DFT results

With LDA, we obtain for rhombohedral GaAlO₃ (#148) (R3̄ ordered phase, 38% dissimilar pairs) (remark: doubtful: it includes the strain energy of another functional's geometry) a total energy minus that of the R32 configuration in which 75% of pairs are unlike of -4.015 meV/atom. With rigid-ion Morse (force field), we obtain for ScAlO3 (R3) (R3 order with 50% unlike pairs) a total energy minus that of the R32 configuration in which 75% of pairs are unlike of -17.82 meV/atom.